Simulation summary

Task: estimate the r²SCAN+rVV10 result for (NH4)3(HSO4)(SO4) (C2).
Answer: hole mass (along b) 23 m_e

Task: estimate the HSE06 result for CeBiSe2F2 (R-3m).
Answer: theoretical least direct gap 2.56 eV